Computed values

With PBEsol on HSE06 geometries, we obtain for the model's 6 Al atoms bonded to six O in the amorphous Al2O3 in a stack of a-Al₂O₃/a-InGaZn₄O₇ stack (remark: atoms' shifts narrowly missed their lab check; one small model of the interface; the frozen core made Al's shifts 12% off in test molecules) a mean initial-state Al 2p core-level shift (CLS), referenced to the average BE inside the a-Al₂O₃ of 0.01 eV, a minimum Al 2p binding energy shift without final-state screening, measured from the average line inside the amorphous Al₂O₃ of -0.36 eV and a highest Al 2p core-level BE shift excluding final-state effects, referenced to the mean line inside the amorphous Al₂O₃ of 0.65 eV. Calculations on the model's 3 Al atoms bonded to four O and one Sn in the amorphous Al2O3 in a stack of amorphous Al₂O₃ film on SnO(001) with PBEsol on HSE06+D3(BJ) geometries (remark: atoms' shifts narrowly missed their lab check; one small model of the interface; the frozen core made Al's shifts 12% off in test molecules) yield a mean initial-state Al 2p core-level shift (CLS), referenced to the average BE inside the a-Al₂O₃ of 0.15 eV, a minimum Al 2p binding energy shift without final-state screening, measured from the average line inside the amorphous Al₂O₃ of -0.28 eV and a highest Al 2p core-level BE shift excluding final-state effects, referenced to the mean line inside the amorphous Al₂O₃ of 0.93 eV.